DFT results

At the r2SCAN+rVV10 level, MgInGaTe4 (I-4) shows a rms displacement at 298 K (Te, c) of 0.123 Å and a rms displacement at 298 K (Te, perpendicular to c) of 0.121 Å.
At the r2SCAN level, germanium monoxide (P2_12_12_1) shows a static dielectric constant of 14.
At the r2SCAN level, molybdenum phosphide (Pnma) shows a phonon energy below which half of the resistivity at 77 K lies of 19 meV.
At the r2SCAN level, CaGe4O9 (C2) shows a highest polar longitudinal frequency of 937 cm-1.
At the r2SCAN level, bytízite (Cu3SbSe3) shows a highest phonon frequency of 223 cm-1, a mean phonon frequency of 124 cm-1, a Debye temperature of the mean phonon frequency of 237 K, a widest phonon gap of 0 cm-1, a zero point energy of 23.0 meV/atom and an isochoric specific heat at 298 K of 0.307 J/(g K).
According to r2SCAN, pyrite-type RuS2 (Pa-3) (at 600 K) has a cubic forces at classical thermal displacements percent of harmonic of 13, a four phonon percent of heat carrying phonons scattering of 5 and a tunnelling percent of conductivity of 2.
According to r2SCAN, CuNi2O4 (Fd-3m) has a site moments (Cu) of -0.46 μB, a site moments (Ni) of 0.82 μB and a site moments (O) of -0.06 μB.
According to r2SCAN+rVV10, Sr2SnSbAs (P2_1/m) has a rms displacement at 298 K (Sb, a) of 0.131 Å, a rms displacement at 298 K (Sb, b) of 0.115 Å, a rms displacement at 298 K (Sb, c) of 0.127 Å, a rms displacement at 298 K (As, a) of 0.128 Å, a rms displacement at 298 K (As, b) of 0.114 Å and a rms displacement at 298 K (As, c) of 0.115 Å.